Computed values

Crystal, Space group, Case, Theory, Remark, Result, measured
ZrPdAs (zirconium palladium arsenide), "P31m, No. 157", "neutral arsenic self-interstitial, 27 atoms/cell", r2SCAN+D3(BJ)-ATM, -, density of states within about 0.4 eV of the Fermi energy 0.440 states/eV per atom, -
Tl₄SiS₄, "Cc, No. 9", "substitutional cadmium impurity at the thallium site (site 1 of 4), 12.5% Cd doping", vdW-DF3-opt2, -, computed largest spacing between adjacent energy levels near the Fermi level 0.695 eV; computed occupied-unoccupied gap 0.000 eV, undoped Tl4SiS4 (phase not stated): band gap = 2.2 eV
BSe, P-3m1, "sheet, 2 layers", PET-MAD-S 1.6+D3(BJ) (machine-learned potential), -, energy of cleavage 0.4 J/m^2, -
Rb2K4SbBi, P-6m2, -, GGA-PBEsol, -, elastic constant C33 27.16 GPa; elastic constant C44 3.45 GPa; Poisson's ratio (Hill) 0.317, -
BaSnO₃ (barium tin oxide), "R-3, No. 148", -, r2SCAN+D3(BJ), -, formation enthalpy -2.4 eV per atom, -
Au-Cu-In compound AuCu₂In₄, -, "(100)-cut slab, with a thickness of about 11 Å, orientation given in the ordered crystal's own axes", HSE, doubtful, density of states within about 0.2 eV of the Fermi energy 0.364 states/eV per atom, -
YCuO3, Pbcm, -, DD-r2SCANH, -, computed largest spacing between adjacent energy levels near the Fermi level 2.715 eV; computed occupied-unoccupied gap 2.715 eV, -
MgZr2, -, "(10-11) film, about 14 Å thick, with Cd for the outermost Mg", HSE, -, WF 4.0 eV, -
Ti₂RhS₄ (titanium rhodium sulfide), "C2/m, No. 12", -, GGA-PBEsol, -, θ_D from elastic constants 482.7 K, -
NaLa₂TaO₆ (sodium lanthanum tantalum oxide), "R3, No. 146", "neutral sodium-on-lanthanum antisite (site 1 of 2), 30 atoms/cell", GGA-PBEsol, "doubtful: the cell, or its vacuum, may be too small for this result", maximum site-projected spin moment 0.753 μ_B, -
Mg3Hg2Se5, I-4m2, "P substituting for Se (next to 4 Hg), 1 in 25", HSE, "doubtful: a missing or small moment may come from starting with too little spin, or none", computed largest spacing between adjacent energy levels near the Fermi level 1.333 eV; computed occupied-unoccupied gap 0.000 eV, -
YbPb3, Pm-3m, "(111) surface, 5.6 Å film", r²SCAN, doubtful, mean nearest-neighbour (NN) spacing 3.385 Å; shortest nearest-neighbor distance 3.369 Å, -